Simulation summary

ωB97M-V//ωB97X-D3(BJ) run on the gas-phase protolysis Mo(CH2CHCH2)Cp(CO)2 + H2O2 → Mo(OOH)Cp(CO)2 + CH3CHCH2 finished: Eckart κ(T) for the highest transition state at T = 100 °C = 2.8, Eckart κ(T) for the highest transition state at T = 200 °C = 1.8, Eckart κ(T) for the highest transition state at T = 300 °C = 1.5, Eckart κ(T) for the highest transition state at T = 400 °C = 1.3
HSE06 ΔSCF on r2SCAN+rVV10 geometries run on hydroxylated α-Al2O3(0001) slab carrying 15.3 bridging OH groups per square nanometer of surface, C atom (in C4FeO4; bonded to O and Fe; C-O 1.15 Å, C-Fe 1.79 Å; one of 2 alike) of the adsorbed product of the step Fe(CO)5 → Fe(CO)4* + CO, coverage = 0.73/nm2 (remark: its lab check passed, but had no case like this; the product may have lower forms; less sure, as electrons probably drifted into a level that the hole pulls down) finished: C 1s core-level binding energy (CLBE, from the surface's pre-adsorption vacuum level, aligned to one measured peak) = 292.23 eV
ωB97X-D3(BJ) run on reactant-side complex (gas-phase ligand exchange, TiH2Br2 + AlH3 → TiH3Br + AlH2Br), spin-zero state finished: r(Ti–Br) of the scissile bond = 2.31 Å, Mayer bond order (MBO) of the Ti–Br bond cleaved during the reaction = 1.19, r(Al–H) of the scissile bond = 1.75 Å, Mayer bond order (MBO) of the Al–H bond cleaved during the reaction = 0.42, Ti–H distance (bond formed in the reaction) = 1.78 Å, Ti-H Mayer bond order (bond formed by the reaction) = 0.52
DFT-r2SCAN run on Te-site-doped ZnTe (F-43m) with 2.8×10²⁰ I atoms per cm³ (1.56% of that sublattice), without spin-orbit coupling, r2SCAN+rVV10 cell size and shape kept as before doping, periodically spaced neutral dopants (remark: the same calculation in HSE06 missed its lab check; the sampled k-points may miss some valleys) finished: Fermi level relative to the valence band maximum = 2.337 eV, upward shift of the absorption onset energy = 0.525 eV, optical effective mass of electrons m*_opt = 0.237 m_0, unscreened plasma energy ħω_p = 1.27 eV
DFT-r2SCAN run on amorphous phase of In-Ga-Zn-O with 1:4:1 cation stoichiometry, O atom (bonded to 1 In and 3 Ga at 1.87 to 2.60 Å), no defects, quench #4 (remark: such values missed their lab check; a learned potential made the glass) finished: ¹⁷O C_Q = 2.94 MHz, η (EFG) = 0.56
harmonic transition-state theory on rev-vdW-DF2 run on the reaction HCOOH* → CHOH* + O* on Ru(0001) precovered with 1.3 cod per nm², 1.59 nm² cell, cod: 1,5-cyclooctadiene (remark: this method missed its lab check on clean surfaces' barriers; an adsorbed state may be short-lived) finished: log10 of the backward rate constant in site⁻¹ s⁻¹ at 300 °C and unit coverages = 3.2
DD-PBE0 on HSE06 geometries run on baddeleyite-type HfO2, W_Hf-H_i, charge +1, spin 1, about C1 symmetry, nucleus: Hf with 7 O at 2.04 to 2.25 Å, 3.36 Å from the atom with the most spin, the lower in isotropic coupling's size of 2 such (remark: hardly checked against measurements for such a metal; the isotropic part lacks core polarization) finished: ¹⁷⁷Hf isotropic hyperfine parameter a_iso = 6.80 MHz, dipolar ¹⁷⁷Hf hyperfine coupling constant T (A∥ = a_iso + 2T) = 0.27 MHz
optB88-vdW//rev-vdW-DF2 run on reaction NiCpN* → NiN* + (Cp)* on Al-terminated Ni2Al3(10-11) (remark: this method puts whole depositions too far uphill) finished: surface reaction energy ΔE, each adsorbate in its own cell = 0.61 eV